First-principles data

The (10-10) facet of HfZr2CN2 (P-3m1, no. 164) (8.4 Å film) was studied in DFT-PBEsol, where its surface energy equals 3.0 J/m2.